Computed values

Q: What does rev-vdW-DF2 give for Ca<sub>3</sub>SeC<sub>3</sub> (P-6m2) (uniaxial [0001] strain of -1.5%)?
A: The energy relative to the unstrained cell is 1.697 meV/atom and the uniaxial stress, positive in tension is -1.937 GPa.

Q: What does BEEF-vdW give for CuPb<sub>2</sub>As<sub>3</sub> (Cc)?
A: The theoretical band gap is 0.00 eV.

Q: What does MS-PBEl give for potassium thiogallate (KGaS<sub>2</sub>) (I4/mcm)?
A: The hole mass (harmonic mean over directions) is 1.009 m_e.

Task: estimate the GGA-PBEsol result for Mg<sub>2</sub>ZrTi (P4mm).
Answer: resistivity times mean free path, ρλ (in the basal plane) 13.71 10⁻¹⁶ Ω m² and resistivity times mean free path, ρλ (along c) 31.86 10⁻¹⁶ Ω m²